Simulation summary

Compound; Space group; System; Method; Remark; Si-29 contact hyperfine constant [MHz]; ²⁹Si anisotropic HFCC A_aniso (A∥ = A_iso + 2A_aniso) [MHz]
beta-Si₃N₄; P6₃/m; hydrogen-silicon pair (Hᵢ–Si_N), charge +1, spin 1/2, on the N site with 3 Si at a mean 1.74 Å, about Cs symmetry, nucleus: Si with 4 N at 1.68 to 1.97 Å and 1 Si at 2.36 Å, 2.36 Å from the atom with the most spin; DD-PBE0 on HSE06 geometries; "this charge is never the stable one; the isotropic part lacks core polarization"; 8.62; -13.9
diamond cubic Si; Fd-3m; fluorine-carbon pair (Fᵢ–Cᵢ), charge 0, spin 1/2, about Cs symmetry, nucleus: Si with 4 Si at 2.34 to 2.36 Å, 3.32 Å from the atom with the most spin, mean of 2 alike; DD-PBE0 on HSE06 geometries; "sensitive to the k-mesh; the isotropic part lacks core polarization"; -25.7; -4.33
4H-SiC; -; phosphorus-nitrogen pair (P_C–N_C), 4H polytype, charge +1, spin 1/2, on the hexagonal site of C and the hexagonal site of C, about C1 symmetry, nucleus: Si with 2 C at 1.85 Å, 1 N at 1.88 Å and 1 P at 2.20 Å, with the most spin; r2SCAN on HSE06 geometries; "sensitive to the k-mesh; the isotropic part lacks core polarization"; -98.9; -25.0
α-quartz SiO₂; P3₂21; tin-carbon pair (Sn_Si–C_Si), charge +1, spin 1/2, about C1 symmetry, nucleus: Si with 4 O at 1.61 to 1.62 Å, 3.44 Å from the atom with the most spin; PBEsol on HSE06 geometries; the isotropic part lacks core polarization; 3.03; -0.65